First-principles data

Crystal & Space group & System & Method & Remark & Result \\
\hline
Y on Hf's site near the interface of monoclinic HfO2(001) on amorphous SiO2 & - & d = 0.9 Å from interface 2 into the monoclinic HfO$_2$ layer, site with 7 O nearest neighbours & HSE06 & one site in one model; this method missed its lab check; includes rebonding & mass-weighted displacement ΔQ between the charge states (+1/-1) 11.1 amu^½ Å \\
Si–Si scission by aqueous N(CH$_3$)$_4$⁺/OH⁻ in Si(OH)$_3$-SiH$_3$ (Si cluster model) & - & microsolvated by 3 additional H2O, c(preassociated etchant) = 1 mol/L, associative path & ωB97M-V/C-PCM//B3LYP-D4 & this method missed its lab check & Gibbs energy of the reactant complex relative to the separated reactants (25 °C) -36.3 kJ/mol; Gibbs energy of the first transition state relative to the separated reactants (Si-O forms, 25 °C) 17.8 kJ/mol; Gibbs energy of the first intermediate relative to the separated reactants (adduct, 25 °C) -4.2 kJ/mol; Gibbs energy of the second transition state relative to the separated reactants (Si-Si breaks, 25 °C) -4.4 kJ/mol; Gibbs energy of the second intermediate relative to the separated reactants (with the bond broken and a new group on the center, 25 °C) -46.8 kJ/mol; Gibbs energy of the third transition state relative to the separated reactants (H transfer, 25 °C) -40.0 kJ/mol \\
4H-SiC & P63mc & Ga on Si's site, on the hexagonal site of Si, net spin 1 μB at charge 0 and 0 μB at charge -1 & HISS + one-dimensional multiphonon theory with HSE06 coupling & the carrier changes its orbital on the way; from an extrapolated curve; near or past the s-wave limit, so it only shows fast capture; such values missed their lab check badly, and real capture can be far faster & direct multiphonon capture cross-section at 300 K (hole capture at charge -1) 4e-12 cm² \\
electron-attachment-induced cleavage of vapor-phase IrHF$_2$ into neutral IrF$_2$ and the atomic hydrogen anion & - & - & CCSD(T)//ωB97X-D3(BJ) & not checked against measurements & thermochemical threshold energy at 0 K 2.10 eV \\
wurtzite AlN (10$\bar{1}$0) slab model (space group P63mc, 6 cation layers, no substrate) & - & 3 adsorbed H$_2$O per face in a 2×1 cell (31 Å²) & PBEsol on r²SCAN+rVV10 geometries & the same calculation in r2SCAN+rVV10 missed its lab check & surface energy (mean of both faces, relative to the crystal and free H2O at 0 K) -1.57 J/m2; energy change from the bare film (per H2O taken up, negative if favorable) -2.515 eV \\
gas-phase dissociation Co(tBu-dad) → Co + tBu-dad & - & tBu-dad: 1,4-di-tert-butyl-1,4-diazabutadiene & ωB97M-V//ωB97X-D3(BJ) & not checked against measurements; a ground state's spin is unsure & bond dissociation energy at 0 K 2.10 eV \\
the gas-phase dissociative ionization e⁻ + BCl3(NCMe) → BCl2(NCMe) + Cl⁺ + 2 e⁻ & - & NCMe: acetonitrile & CCSD(T)//ωB97X-D3(BJ) & not checked against measurements & thermochemical threshold energy at 0 K 16.64 eV \\
amorphous-phase InGaZnO$_4$ & - & O atom (bonded to 1 In, 2 Ga and 1 Zn; 3.13 Å from the defect) at an O vacancy (charge 0; the missing O was bonded to 3 In and 1 Ga; nearest metals In at 1.8 Å, In at 2.0 Å, In at 2.2 Å, Ga at 2.4 Å and Ga at 3.3 Å) & r²SCAN & not checked against measurements; a learned potential made the glass; with the core hole its sign may differ & initial-state O 1s binding-energy shift (relative to its element's mean in the defect-free film) 0.64 eV; initial-state O 1s binding-energy shift (relative to the same atom without the defect) 0.16 eV \\
bare Pt(111) & - & reaction Hf(NMe2)4 → C8H23HfN4* + H* (by C-H scission; Hf(NMe2)4 = tetrakis(dimethylamido)hafnium) at a full inhibitor layer of butanethiol (bound by BuSH → C4H9S* + ½ H2; 5.4 per nm²), less one molecule per cell,, 1.67 nm² cell & rev-vdW-DF2//r²SCAN+rVV10 & not checked against measurements; a product has no bond to the surface, and might desorb & reaction energy (from the separated reactants to the adsorbed products) 0.65 eV \\
m-HfO$_2$ & - & interstitial Mo, charge +3, spin 1/2, about C1 symmetry, nucleus: O with 1 Mo at 2.04 Å and 4 Hf at 2.13 to 2.50 Å, 2.04 Å from the atom with the most spin & PBEsol on HSE06 geometries & - & isotropic ¹⁷O hyperfine coupling a -3.26 MHz; axial ¹⁷O hyperfine coupling b (A∥ = a + 2b) -6.25 MHz; quadrupole coupling eQVzz/h of ¹⁷O -2.82 MHz; net spin on the atom (in its Voronoi cell) 0.046 electrons \\
gas-phase ligand-exchange reaction BBr$_3$ + SiH$_2$Cl$_2$ → BBr$_2$Cl + SiH$_2$BrCl & - & - & ωB97X-D3(BJ) & - & activation entropy at 298 K and 1 bar (from separated reactants, singlet path) -171.6 J/(mol K); zero-point contribution to the activation enthalpy (from separated reactants, singlet path) 2.5 kJ/mol \\
gas-phase reaction Ru3(CO)12 → Ru3(CO)11 + CO & - & - & a collision-limit estimate on ωB97M-V//PBE0-D3(BJ) with Lindemann falloff & not checked against measurements & log10 of an upper bound on the rate constant in s⁻¹ (300 °C, in 100 Pa of N2) 1.8 \\
the aqueous equilibrium [Sn(OH)4(H2O)2] + C2H2O4 ⇌ [Sn(C2O4)(OH)2(H2O)2] + 2 H2O & - & ligand, in any protonation state: oxalate & LC-ωPBE-D3(BJ)/SMD//B3LYP-D4 with no outer waters & not checked against measurements, and ωB97M-V/SMD's mean absolute error on binding constants is 8.1 log units & log10 of the equilibrium constant at 25 °C 11.6 \\
fluorinated m-ZrO$_2$($\bar{1}$11), F areal density 18.0 × 10¹⁴ cm⁻² & - & ligand transfer F* + SiCl2(CH3)2 → Cl* + SiFCl(CH3)2, which hands Cl to a top Zr atom (originally bonded to 5 F and 3 O), surface unit cell of 1.33 nm² & ωB97M-V//r²SCAN+rVV10 & r2SCAN+rVV10 missed its lab check on barriers; the starting site has a lower form; the surface is metastable, as it has a lower form & activation barrier (from the adsorbed state) 1.11 eV; transition-state energy (relative to the separated reactants) 0.50 eV; reverse barrier (from the adsorbed products) 1.07 eV \\
Hdmpd adsorbed on Ru(0001) & - & Hdmpd: 2,4-dimethyl-1,3-pentadiene & rev-vdW-DF2 & - & shortest bond from adsorbate C to surface Ru 2.13 Å; C-H bond length within the adsorbate 1.14 Å; longest C-C bond length within the adsorbate 1.52 Å \\
amorphous SiC:H dielectric whose H atomic fraction is 42% (represented by Si$_{40}$C$_{44}$H$_{60}$) & - & reaction Si-Si + H2O → Si-OH + H-Si of one molecule with one Si-Si bond, at one 2.31 Å bond picked as typical, with the attacked Si bonded to 1 H, 2 C and 1 Si, and the leaving Si to 2 C and 2 Si at angles of 103°, 113° and 114° to the bond, before the molecule comes & r²SCAN+rVV10 & the glass is a bond-switching model & Bader charge of the attacked Si 2.11 e; Bader charge of the leaving Si 1.54 e \\